Calculated properties

Compound	Case	Method	Remark	Mean chain tilt from the substrate normal [deg]
bare anatase TiO2(101)	ordered monolayer of the thiol C6H6S (R-SH → RS* + H*, R = phenyl, H* on a surface anion), 3.45 molecules per nm², 2 per cell	rev-vdW-DF2	this kind of calculation missed its lab check; such tilts were far too large	51.5